At the PBE level, Fe3PtB2 (space group Fmm2) shows a net moment of 1.06 μB per atom.

At the PBE+D3(BJ) level, Re2S3Se (space group Cm) shows a calculated band gap of 0.00 eV.

According to PBEsol, BiInGa2O6 (space group R3) (+1.2% shear deformation between [1-100] and [0001]) has a hole mass (harmonic mean over directions) of 2.253 m_e, an energy relative to the unstrained cell of 0.291 meV/atom and a shear stress of 0.646 GPa.

According to PBEsol, titanium(IV) oxide (TiO2) (space group P3221) has a calculated smallest direct gap of 3.407 eV. In experiments on TiO2 (anatase, I41/amd), the smallest direct gap is 3.5 eV.

According to PBE, Ni2GaSb (space group Pmn21) (uniaxial strain ε = +1.2% along [001]) has a calculated band gap of 0.00 eV.

According to MACE-MPA-0 (machine-learned potential), GaNbSe4 (space group P2/m) (remark: doubtful: it includes the strain energy of another functional's geometry) has an energy of formation of -0.52 eV per atom.

At the PBEsol level, Sn2Zn3As2O2 (space group I4/mmm) shows a density of 6.870 g/cm³, a mean distance to the nearest neighbour of 2.378 Å, a lattice constant a of 4.052 Å, a lattice constant c of 18.12 Å and a mean distance from the Sn site to its 4 nearest neighbours of 2.560 Å.

According to r²SCAN, Mn2Ni (space group I4/mmm) (remark: not the ground state) has a net moment of 2.11 μB per atom.